DFT results

- Rb2Ni3S4 [P63/mmc]: PBE energy relative to competing phases -119 meV per atom